1. thermal TiSi2 ALD with TiI4 in the first half-cycle and SiH4 in the second, on the Si termination of C49-TiSi2(021) (a < c < b), doses: 10 Pa for 2 s then 100 Pa for 10 s, with 5 s purges: a mean-field microkinetic model on r2SCAN+rVV10//rev-vdW-DF2 (worse than guessing on published processes) (remark: this model missed its lab check; some by-products' volatility is assumed; no growth of TiSi2; that may be false, as this functional puts deposition too far uphill) net per-cycle Si growth at 200 °C 0.00 atoms/nm², net per-cycle Ti growth at 200 °C 0.00 atoms/nm²
2. α-aluminium oxide, migration of the Si interstitial, path: the lowest for long-range travel, charge +4: r²SCAN (remark: depends on the cell's size; a rival form or path lies close; not checked against measurements) E_m(ΔV/V_0 = -1.5%, hydrostatic strain) 2.950 eV, E_m(ΔV/V_0 = +1.5%, hydrostatic strain) 2.666 eV, hopping barrier for (001) biaxial strain of +2% 2.640 eV, activation energy for migration in the most favorable orientation, uniaxially stressed along [100] to -1% strain 2.797 eV, activation energy for migration in the most favorable orientation, uniaxially stressed along [100] to +1% strain 2.737 eV
3. Sn-O bond-breaking step in wet etching of a tin-oxo resist by aqueous H3PO4 (cluster model Sn(OH)3-OSn(OH)2CH3), 3 additional explicit water molecules, 1 M etchant, pathway in which the metal first binds the incoming group: B3LYP-D4/C-PCM (remark: this method missed its lab check; rough, as its top isn't a saddle; the metal has fewer neighbors than in many solids, so may react far more easily than its film; the metal may hold too few waters; ωB97M-V's barriers on metals are below measured ones; forms with a further bridge, which can be much lower, were left out) Gibbs energy change at 25 °C on going from the structure at the foot of the ωB97M-V barrier to the one at its top 49.7 kJ/mol
4. Ti substituting for Mo adjacent to V_S in free-standing monolayer 2H-MoS2: HSE charge state with the lowest formation energy at midgap E_F -1 e, upper end of the range of stable charges 0.00 e, lowest thermodynamically stable charge state -2 e
5. clean MgO(100), top Mg atom (originally bonded to 5 O) carrying 1 acnac (the surface has 1 H on its O atoms; acnac = 4-iminopent-2-en-2-olate), 1.41 nm² surface cell: r2SCAN+rVV10 Bader charge on Mg 1.75 e, sum of the Bader charges of the ligands -0.90 e, distance the Mg atom is displaced outwards 0.18 Å, minimum Mg-surface bond length 2.04 Å, remaining surface coordination of the Mg atom, ligands excluded 5
6. amorphous multicomponent oxide with In, Ga and Zn cations in a mole ratio of 5:1:6, O atom (bonded to 2 In and 2 Zn at 1.92 to 2.33 Å), defect-free, melt-quenched sample 2: LAK on r2SCAN geometries (remark: such values missed their lab check; a learned potential made the glass) C_Q (e²qQ/h) of ¹⁷O 0.41 MHz
7. non-crystalline InGaZnO4, O atom (bonded to 3 Ga; to 1 In and 2 Ga without the defect; 3.24 Å from the defect) at interstitial H (charge -1; as a hydroxyl; nearest metals In at 2.6 Å, Zn at 2.6 Å, Ga at 2.7 Å, Ga at 2.8 Å and In at 3.0 Å): r²SCAN (remark: such values missed their lab check; a learned potential made the glass; metals trap two of the electrons, and in HSE06 such forms are almost never as stable as charge +1; includes a lasting rearrangement of the glass) C_Q (e²qQ/h) of ¹⁷O 5.19 MHz, quadrupole asymmetry parameter η 0.85
8. amorphous organosilica (SiCOH) with a quarter of its siloxane linkages replaced by Si-CH2-Si (represented by Si32C16O48H32), reaction Si-O + H2 → Si-H + H-O of one molecule with one Si-O bond, a single typical 1.63 Å bond between the attacked Si (bound to 4 O) and the leaving O (bound to 2 Si, bond angle 144°): r2SCAN on r2SCAN+rVV10 geometries (remark: the same calculation in r2SCAN+rVV10 missed its lab check on reaction energies; the glass is a bond-switching model) E(product) − E(empty glass) − E(free molecule) 1.60 eV
9. bulk NiCl2 crystal (R-3m), etch reaction NiCl2(s) + 2 H(Me2amd)(g) → Ni(Me2amd)2(g) + 2 HCl(g) (Me2amd = N,N'-dimethylacetamidinate): r2SCAN+rVV10 ΔE_rxn per atom removed (overall reaction) 2.93 eV
10. 4H-silicon carbide, S replacing C (S(C)), 4H polytype, charge +2, on the C site with 4 Si at 1.88 to 1.90 Å, atom: C with 4 Si at 1.83 to 1.91 Å, 3.1 Å from the defect: r2SCAN ΔSCF (remark: such values missed their lab check) C 1s core-level shift relative to the same site in the perfect crystal 0.94 eV, C 1s core-level shift with respect to the site-averaged pristine bulk value 0.91 eV, initial-state component of the carbon 1s XPS chemical shift, referenced to the same crystallographic site in the defect-free host 0.96 eV, ΔE_B(C 1s) due to final-state effects (vs. the same site in the pristine host) -0.02 eV
11. SiH4 adsorbate on the clean (10-10) surface of ruthenium, coverage 1.09 per nm², reacted: split into SiH (on Ru) and 3 × H (on Ru), 3 Si-H bonds opened: r2SCAN+rVV10 dispersion component of the adsorption energy from the nonlocal correlation functional -0.37 eV
12. amorphous SiO2 after drying, with 1.4 free OH/nm² and exposed, strained Si centers, F atom (in FXe; bonded to Xe; accepting an H bond from O) of reacted XeF2 (split into FXe (on O) and F (on Si)), surface coverage 0.69 nm⁻²: PBEsol ΔSCF on r2SCAN+rVV10 geometries (remark: its lab check passed, but had no case like this; one small patch, and a learned potential made the glass; the surface is metastable, as it has a lower form; other products may be lower) F 1s binding energy (referenced to the vacuum level of the adsorbate-free surface, calibrated to one measured line) 690.33 eV
13. H2SO4-mediated Si–N bond cleavage in the Si(NHSiH3)2F-NHSiH3 cluster model of SiN_x in water, extra explicit H2O: 3, etchant: 1 mol/L, preassociated, mechanism: associative: PBE0-D3(BJ)/SMD//B3LYP-D4 (remark: this method missed its lab check; another path, with a much lower barrier, may be taken instead; ωB97M-V's Si-N barriers are far below those from measured etch rates) ΔG‡ at 25 °C (maximum rise in G from the reactants or any prior minimum) 26.3 kJ/mol, log10 of the reaction rate per bond in 1/s from the Eyring equation at 25 °C with the preassociated etchant complex at 1 M 8.2
14. hydroxylated monoclinic ZrO2 (-111) surface with a bridging OH density of 4.5 nm⁻², reaction O-[C4H12NSi]* + Zr(NMe2)4 → O-Zr(NMe2)3* + [C4H12NSi]NMe2* (Zr(NMe2)4 = tetrakis(dimethylamido)zirconium) at a full inhibitor layer of bis(dimethylamino)dimethylsilane (bound by SiMe2(NMe2)2 + H* → SiC4H12N* + C2H7N; 2.3 per nm²), less one molecule per cell,, 10 Pa gas pressure, 1.33 nm² cell: transition-state theory on optB88-vdW//r2SCAN+rVV10 (remark: not checked against measurements; an unconfirmed saddle; with estimated vibrations) lg(k/s⁻¹) for the reaction starting from the adsorbed state, 250 °C -24.5
15. amorphous HfO2 between TiN(001) electrodes, O atom (bonded to 4 Hf at 2.04 to 2.83 Å; 2.6 Å from the defect's centre; 4.5 Å into the amorphous HfO2 from the electrode's outer plane) at an O vacancy (4.3 Å into the amorphous HfO2 from the electrode's outer plane) in a stack: r2SCAN ΔSCF (remark: atoms' shifts narrowly missed their lab check; one small model of the interface; the stack has a lower, rebuilt form) O 1s chemical shift relative to the same atom in the absence of the defect 0.05 eV
16. a free-standing (112) film of 8 cation layers cut from tetragonal (P42/nmc) Hf0.5Zr0.5O2, indexed on a 3.6 × 3.6 × 5.2 Å cell, Hf and Zr in alternate planes, with 2 H2O taken up on each face per 37 Å² cell: LDA on r2SCAN+rVV10 geometries (remark: not checked against measurements; it may have no barrier to the lower form; sensitive to the arrangement of H; only metastable) absolute value of the vacuum-level discontinuity across the film 0.00 eV
17. Si(111) with one F on each top Si atom, etch step (*Si)SiF3 + HF(g) → *SiH + SiF4(g) (HF breaking the last Si-Si back bond; once the site has reacted with 2 F2), 1.15 nm² surface cell: transition-state theory on ωB97M-V//r2SCAN+rVV10 (remark: r2SCAN+rVV10 missed its lab check on barriers; a lower path may exist; an adsorbed atom starts beneath the surface) log10 of the gas-surface reaction rate per open site in s⁻¹ at 1 Torr and 25 °C, gas phase as the initial state -22.0, log10 of the gas-surface reaction rate per open site in s⁻¹ at 1 Torr and 250 °C, gas phase as the initial state -11.4, log10 of the gas-surface reaction rate per open site in s⁻¹ at 1 Torr and 600 °C, gas phase as the initial state -5.7, base-10 logarithm of the forward rate constant in s⁻¹ at 25 °C, with the adsorbed state as the initial state -15.9, base-10 logarithm of the forward rate constant in s⁻¹ at 250 °C, with the adsorbed state as the initial state -3.7
18. non-crystalline In-Zn oxide of metal composition In:Zn = 1:3, O atom (bonded to 1 In and 4 Zn; 2.94 Å from the defect) at an O vacancy (charge 0; the missing O was bonded to 2 In and 2 Zn; nearest metals Zn at 1.5 Å, In at 1.9 Å, In at 2.4 Å, Zn at 2.6 Å and Zn at 3.0 Å): r²SCAN (remark: such values missed their lab check; a learned potential made the glass; it may ionize in a larger cell; includes a lasting rearrangement of the glass) C_Q (e²qQ/h) of ¹⁷O 2.16 MHz, quadrupole asymmetry parameter η 0.83
19. non-crystalline Ga-Zn oxide of metal composition Ga:Zn = 1:2, Zn atom (bonded to 4 O; 3.86 Å from the defect) at an O vacancy holding one H (charge -1; as H on metal; the missing O was bonded to 2 Ga and 1 Zn; nearest metals Ga at 1.6 Å, Ga at 1.7 Å, Zn at 2.1 Å, Zn at 2.6 Å and Zn at 3.5 Å): r²SCAN (remark: not checked against measurements; a learned potential made the glass; metals trap two of the electrons, and in HSE06 such forms are almost never as stable as charge +1; without the cell's charged background, about 0.2 eV higher per unit of positive charge; with the core hole its sign may differ) initial-state Zn 1s binding energy relative to the average for zinc in the defect-free film 0.12 eV, initial-state chemical shift of the Zn 1s XPS binding energy from the same atom's defect-free value -0.06 eV
20. gas-phase dissociative ionization e⁻ + GaMe2(PH3) → GaMe2⁺ + PH3 + 2 e⁻: CCSD(T)//ωB97X-D3(BJ) (remark: not checked against measurements) minimum energy thermochemically required for the reaction at 0 K 6.24 eV
21. ZrO2:Y,Nb (6.25 and 6.25 cat%, respectively) in the monoclinic P21/c phase, Zr28Y2Nb2O64 SQS supercell, one configuration, matched to the polar phase's (001) plane at -2% biaxial strain, own lowest-energy orientation: r2SCAN+rVV10 mean Bader charge on Y atoms 2.23 e, mean Bader charge on Zr atoms 2.68 e, mean Bader charge on Nb atoms 2.88 e, mean Bader charge on O atoms -1.33 e
22. [La(C3H2O4)(H2O)8]+ (solvent: water), capped square antiprismatic, singlet, ligand bound by 1 carboxyl O; ligand, in any protonation state: malonate: ωB97M-V/SMD//B3LYP-D4 with no outer waters HOMO energy level (E_HOMO) -9.681 eV, LUMO level (possibly a diffuse orbital) 0.322 eV, ΔG_solv (implicit solvent) -647.8 kJ/mol, electric dipole moment with respect to the center of mass 33.42 D
23. the reaction HCN* → CH* + N* on Co/Si-terminated CoSi(100): rev-vdW-DF2 (remark: this method missed its lab check) barrier height from the adsorbed reactant to the transition state 1.28 eV, transition-state level on the energy profile, with the gas-phase reactant as zero 0.02 eV
24. clean Si(001)-2×1, strained by +1.5% in its plane, reaction As (adatom) + Si (top layer) → As (top layer) + Si (adatom) (incorporation of an adatom), 2.44 nm² cell: rev-vdW-DF2//r2SCAN+rVV10 (remark: not checked against measurements) incorporation energy (negative if favourable) -0.31 eV
25. monoclinic hafnium dioxide (#14), Fe replacing Hf (Fe(Hf)), lowest-energy configuration for each charge state: DD-r2SCAN (remark: the supercell may bias an open shell's anisotropy; not checked against measurements) strain derivative of the defect formation energy, dE_f/dε, for biaxial tension in the (001) plane, q = -2, E_F at the VBM -77 meV/%, linear coefficient of E_f(ε) for uniaxial stress in the [100] direction, ε > 0 in tension, charge state -2, ε_F at the VBM -106 meV/%
26. the gas-phase reaction SiCl3N(C(CH3)(NCH3))(CH3) → SiCl3NHCH3 + CH3NCCH2: PBE0-D3(BJ) (remark: not checked against measurements) molar reaction enthalpy at 298 K 169.4 kJ/mol, reaction entropy at 298 K and 1 bar 202 J/(mol K)
27. lutetium-doped HfO2 in the polar Pca2_1 phase, Lu on 6.25% of cation sites with compensating V_O on 1.56% of O sites, (001) film, 0% epitaxial strain, one Hf30Lu2O63 SQS supercell: r2SCAN+rVV10 effective coordination number of Lu 6.3, mean Lu bond length 2.214 Å, effective coordination number of Hf 6.7, mean Hf bond length 2.129 Å, effective coordination number of O 3.4, mean O bond length 2.132 Å
28. Se-doped InAs (F-43m, 6.25% of As sites substituted, 1.1×10²¹ cm⁻³), non-SOC calculation, ordered array of charge-neutral dopants, undoped r2SCAN+rVV10 cell parameters: LAK on r2SCAN geometries (remark: not checked against measurements) v_doped/v_undoped (band velocity at the Fermi surface, supercell folding corrected) 1, Bloch spectral weight of the unfolded band at the Fermi level E_F 94 %, Se character of the band at the Fermi surface 4.3 %, wavefunction weight of the undoped band on the replaced atom at k_F 2.9 %
29. t-phase ZrO2 (space group P42/nmc) with 6.25 cation% Ce, Zr30Ce2O64 SQS supercell, one configuration, matched to the polar phase's (001) plane at 0% biaxial strain, own lowest-energy orientation: HSE06 on r2SCAN+rVV10 geometries (remark: the same calculation in r2SCAN+rVV10 missed its lab check) energy relative to the polar o-phase (Pca2_1) film 27.8 meV per formula unit
30. an isolated pair of neutral Ni and Bi atoms, lowest electronic state found, spin-unrestricted: scalar-relativistic Hartree-Fock (remark: unlike r2SCAN's) twice the total spin projection (2S_z) at 0.35 Å 5, twice the total spin projection (2S_z) at 1.6 Å 3, twice the total spin projection (2S_z) at 1.8 Å 3, twice the total spin projection (2S_z) at 2 Å 3, twice the total spin projection (2S_z) at 2.2 Å 5
31. F-covered Cu(111) at a coverage of 1.5 F atoms/nm², starting from the clean surface, 0.66 nm² surface cell: r2SCAN+rVV10 average Bader partial charge on added F in an fcc hollow with 3-fold Cu coordination -0.72 e, mean bonded F–Cu interatomic distance for added fluorine occupying an fcc hollow and attached to 3 Cu 2.050 Å
32. gaseous PH2(OMe), name: methoxyphosphine: binary-encounter-Bethe (BEB) theory on Hartree-Fock orbitals with an ωB97M-V threshold (remark: not checked against measurements) maximum of the total ionization cross section σ_ion(E) for electron collisions 8.14 Å², electron energy E_max at peak ionization cross section 75 eV